Computed values

Ca2Pd2Au (Immm) / r²SCAN / interband contribution to ε2 at 3 eV: 8.0 / interband contribution to ε2 at 5 eV: 5.7
orthorhombic Mo14NbTa (Cmmm, No. 65) / r²SCAN / interband contribution to ε2 at 3 eV: 23 / interband contribution to ε2 at 5 eV: 20
orthorhombic Pd2SiZr (Cmcm, No. 63) / r²SCAN / interband contribution to ε2 at 3 eV: 13 / interband contribution to ε2 at 5 eV: 7.8
W2MoB (Cmcm) / r²SCAN / interband contribution to ε2 at 3 eV: 21 / interband contribution to ε2 at 5 eV: 15
tetragonal GaIn3Sc4 (P4/mmm, No. 123) / r²SCAN / interband contribution to ε2 at 0.5 eV: 44 / interband contribution to ε2 at 0.75 eV: 34 / interband contribution to ε2 at 1 eV: 25 / interband contribution to ε2 at 1.25 eV: 17 / interband contribution to ε2 at 1.5 eV: 17 / interband contribution to ε2 at 2 eV: 17
Sc3Zn3N (Fd-3m) / r²SCAN / interband contribution to ε2 at 3 eV: 9.5 / interband contribution to ε2 at 5 eV: 12
Ca3Rh2Au (P4/mmm) / r²SCAN / interband contribution to ε2 at 0.5 eV: 58 / interband contribution to ε2 at 0.75 eV: 66 / interband contribution to ε2 at 1 eV: 33 / interband contribution to ε2 at 1.25 eV: 24 / interband contribution to ε2 at 1.5 eV: 19 / interband contribution to ε2 at 2 eV: 11
orthorhombic Ag3Sr4Zn (Pmm2, No. 25) / r²SCAN / interband contribution to ε2 at 3 eV: 3.8 / interband contribution to ε2 at 5 eV: 2.5
hexagonal AlNiYb (P-62m, No. 189) / r²SCAN / interband contribution to ε2 at 0.5 eV: 92 / interband contribution to ε2 at 0.75 eV: 67 / interband contribution to ε2 at 1 eV: 44 / interband contribution to ε2 at 1.25 eV: 29 / interband contribution to ε2 at 1.5 eV: 22 / interband contribution to ε2 at 2 eV: 17
cubic La3Rh4Si4 (I-43m, No. 217) / r²SCAN / interband contribution to ε2 at 0.5 eV: 34 / interband contribution to ε2 at 0.75 eV: 22 / interband contribution to ε2 at 1 eV: 28 / interband contribution to ε2 at 1.25 eV: 22 / interband contribution to ε2 at 1.5 eV: 21 / interband contribution to ε2 at 2 eV: 17
antiperovskite Sr3SnO (Pm-3m) / r2SCAN+rVV10 / interband contribution to ε2 at 3 eV: 11 / interband contribution to ε2 at 5 eV: 5.8
tetragonal LaMgSi (P4/nmm, No. 129) / r²SCAN / interband contribution to ε2 at 3 eV: 18 / interband contribution to ε2 at 5 eV: 6.4
Hf8C2O (C2/m) / r²SCAN / interband contribution to ε2 at 3 eV: 12 / interband contribution to ε2 at 5 eV: 8.0
tetragonal CMgSc2Y (P4/mmm, No. 123) / r²SCAN / interband contribution to ε2 at 0.5 eV: 18 / interband contribution to ε2 at 0.75 eV: 16 / interband contribution to ε2 at 1 eV: 15 / interband contribution to ε2 at 1.25 eV: 17 / interband contribution to ε2 at 1.5 eV: 18 / interband contribution to ε2 at 2 eV: 14
orthorhombic AgGaSn (Imm2, No. 44) / r²SCAN / interband contribution to ε2 at 3 eV: 15 / interband contribution to ε2 at 5 eV: 3.9
tetragonal CrFe4Ta5 (P4/mmm, No. 123) / r²SCAN / interband contribution to ε2 at 0.5 eV: 72 / interband contribution to ε2 at 0.75 eV: 33 / interband contribution to ε2 at 1 eV: 28 / interband contribution to ε2 at 1.25 eV: 31 / interband contribution to ε2 at 1.5 eV: 29 / interband contribution to ε2 at 2 eV: 28
monoclinic Pt3RhSi4 (Pm, No. 6) / r²SCAN / interband contribution to ε2 at 3 eV: 18 / interband contribution to ε2 at 5 eV: 13
tetragonal NbRh5Ta4 (P4/mmm, No. 123) / r²SCAN / interband contribution to ε2 at 0.5 eV: 41 / interband contribution to ε2 at 0.75 eV: 25 / interband contribution to ε2 at 1 eV: 19 / interband contribution to ε2 at 1.25 eV: 17 / interband contribution to ε2 at 1.5 eV: 16 / interband contribution to ε2 at 2 eV: 29
NiRh5Se8 (F-43m) / r²SCAN / interband contribution to ε2 at 3 eV: 12 / interband contribution to ε2 at 5 eV: 4.3
rhombohedral AgGaTe2 (R3m, No. 160) / r2SCAN+rVV10 / interband contribution to ε2 at 0.5 eV: 8.3 / interband contribution to ε2 at 0.75 eV: 6.0 / interband contribution to ε2 at 1 eV: 5.3 / interband contribution to ε2 at 1.25 eV: 4.5 / interband contribution to ε2 at 1.5 eV: 5.7 / interband contribution to ε2 at 2 eV: 3.6
Y2FeB (R3m) / r2SCAN+rVV10 / interband contribution to ε2 at 0.5 eV: 56 / interband contribution to ε2 at 0.75 eV: 34 / interband contribution to ε2 at 1 eV: 40 / interband contribution to ε2 at 1.25 eV: 28 / interband contribution to ε2 at 1.5 eV: 27 / interband contribution to ε2 at 2 eV: 19
tetragonal La3PdZn2 (P4/mmm, No. 123) / r²SCAN / interband contribution to ε2 at 0.5 eV: 59 / interband contribution to ε2 at 0.75 eV: 50 / interband contribution to ε2 at 1 eV: 36 / interband contribution to ε2 at 1.25 eV: 25 / interband contribution to ε2 at 1.5 eV: 23 / interband contribution to ε2 at 2 eV: 17
orthorhombic CoPd (Cmmm, No. 65) / r²SCAN / interband contribution to ε2 at 3 eV: 14 / interband contribution to ε2 at 5 eV: 5.6
orthorhombic Al5Au5La2 (Pmmm, No. 47) / r²SCAN / interband contribution to ε2 at 3 eV: 11 / interband contribution to ε2 at 5 eV: 7.1
HfZrTi2P2 (I4mm) / r²SCAN / interband contribution to ε2 at 3 eV: 15 / interband contribution to ε2 at 5 eV: 9.7
tetragonal CaGaInPd2 (P4/nmm, No. 129) / r²SCAN / interband contribution to ε2 at 3 eV: 5.5 / interband contribution to ε2 at 5 eV: 4.9
tetragonal Cu5SiZn2 (I4/mmm, No. 139) / r²SCAN / interband contribution to ε2 at 3 eV: 9.4 / interband contribution to ε2 at 5 eV: 6.9
tetragonal Bi3InPd4Sr2 (P-4m2, No. 115) / r2SCAN+rVV10 / interband contribution to ε2 at 0.5 eV: 76 / interband contribution to ε2 at 0.75 eV: 42 / interband contribution to ε2 at 1 eV: 24 / interband contribution to ε2 at 1.25 eV: 21 / interband contribution to ε2 at 1.5 eV: 17 / interband contribution to ε2 at 2 eV: 7.4
rhombohedral Cu2Pt3 (R-3m, No. 166) / r²SCAN / interband contribution to ε2 at 3 eV: 10 / interband contribution to ε2 at 5 eV: 5.1
orthorhombic GeNbPd (Pnma, No. 62) / r²SCAN / interband contribution to ε2 at 3 eV: 15 / interband contribution to ε2 at 5 eV: 10
cubic AsZn23Zr6 (Fm-3m, No. 225) / r²SCAN / interband contribution to ε2 at 3 eV: 19 / interband contribution to ε2 at 5 eV: 11
monoclinic RuSe2 (C2/m, No. 12) / r2SCAN+rVV10 / interband contribution to ε2 at 3 eV: 15 / interband contribution to ε2 at 5 eV: 9.0